Computed values

compound  system  theory  remark  ΔEa,app (covered − clean), with gas-phase reference states [eV]
reaction Rh(Me-amd)(CO)2* + O* → Rh(CH3NC(CH3)NCH2)(CO)2* + OH* on Rh(111) precovered with 10.2 O per nm²  1.57 nm² cell, Me-amd: N,N'-dimethylacetamidinate  RPBE//rev-vdW-DF2  the barrier may be too high, as the path starts above the reactants' lowest state; the clean surface's cell may differ in width; it binds differently on the clean surface  1.86
the reaction Co(CH2CHCH2)(CO)3* → Co(CH2CHCH)(CO)3* + H* on Si-terminated CoSi2(111) precovered with 6.1 Co per nm²  1.49 nm² cell  rev-vdW-DF2  this method missed its lab check on clean surfaces' barriers; it binds differently on the clean surface; further bonds break past the saddle  -0.91
bond cleavage in AlH(CH3)2* yielding Al(CH3)2* and H* on the Al/Rh-terminated (110) facet of RhAl decorated with Rh adatoms at 15.8 nm⁻²  simulation cell of 1.01 nm² in the surface plane  RPBE//rev-vdW-DF2  the clean surface was searched harder than the layer; the clean surface's value is doubtful; the top lies below the separated reactants or products  -0.53
the reaction Si3H8* → SiH3SiH2* + SiH3* on Si-terminated NiSi2(111) precovered with 1.7 PF3 per nm²  1.15 nm² cell  RPBE//rev-vdW-DF2  only an estimate, as no saddle converged  0.01
reaction Cu(P(CH3)3)(Cp)* → Cu(Cp)* + P(CH3)3* on Al-terminated θ-CuAl2(001) precovered with 3.3 (Cp) per nm²  simulation cell of 1.83 nm² in the surface plane  optB88-vdW//rev-vdW-DF2  the same calculation in rev-vdW-DF2 missed its lab check on clean surfaces' barriers; the barrier may be far too high, as the path may not begin at the reactant's lowest pose; the layer rearranges into a higher form than its reference, and a lower one may exist; the search may have missed a lower arrangement of the layer; it binds differently on the clean surface  1.72
Si2Cl6* → 2 SiCl3* on Si-terminated NbSi2(10-12) with 7.8 nm⁻² of preadsorbed Cl  simulation cell of 1.53 nm² in the surface plane  optB88-vdW//rev-vdW-DF2  the same calculation in rev-vdW-DF2 missed its lab check on clean surfaces' barriers; the surface itself rearranges; counts from the reactant's rearranged layer; the top may be too high, as its layer is in a higher form than the reactant's; the clean surface's value is doubtful; only an estimate, as no saddle converged  3.82
the reaction SiH4* → SiH3* + H* on Co/Si-terminated CoSi(100) precovered with 3.4 CH2CHCH2 per nm²  1.17 nm² cell  RPBE//rev-vdW-DF2  the layer rearranges into a higher form than its reference, and a lower one may exist; the clean surface's value is doubtful  0.76
SiCl4* dissociation to SiCl3* + Cl* on the Ru/Si termination of CsCl-type RuSi(110), F-precovered at 12.3 nm⁻²  simulation cell of 0.97 nm² in the surface plane  rev-vdW-DF2  this method missed its lab check on clean surfaces' barriers; the layer has a lower arrangement that the search missed; the surface itself rearranges; counts from the reactant's rearranged layer; the top may be too high, as its layer is in a higher form than the reactant's; may include a further rebuilding of the surface; only an estimate, as no saddle converged; DFT didn't follow the whole path; the clean surface's value is doubtful; it binds differently on the clean surface  2.75
dissociation of adsorbed SiH3N(CH3)2 into adsorbed SiH2N(CH3)2 and H on the Ta-covered, Si-terminated TaSi2(10-12) surface (17.7 Ta nm⁻²)  simulation cell of 1.53 nm² in the surface plane  optB88-vdW//rev-vdW-DF2  the same calculation in rev-vdW-DF2 missed its lab check on clean surfaces' barriers; the layer has a lower arrangement that the search missed; the clean surface's value is doubtful  -1.96
elementary step SiH2Cl2* → SiH2Cl* + Cl* on NiSi(111) (Ni/Si termination) precovered with 6.9 Cl nm⁻²  simulation cell of 1.16 nm² in the surface plane  optB88-vdW//rev-vdW-DF2  the same calculation in rev-vdW-DF2 missed its lab check on clean surfaces' barriers; the clean surface's value is doubtful; it binds differently on the clean surface  1.02
the reaction (CH3)3CNH2* → CH3C(CH2)(CH3)NH2* + H* on Ru(0001) precovered with 0.6 cymene per nm²  1.59 nm² cell, cymene: p-cymene  RPBE//rev-vdW-DF2  the clean surface's cell may differ in width  0.24
reaction Ir(C2H4)2(acac)* → Ir(C2H4)2* + acac* on Ir(211) precovered with 7.7 NH per nm²  1.82 nm² cell, acac: acetylacetonate  RPBE//rev-vdW-DF2  the barrier may be far too high, as the path may not begin at the reactant's lowest pose; DFT didn't follow the whole path; it binds differently on the clean surface  3.51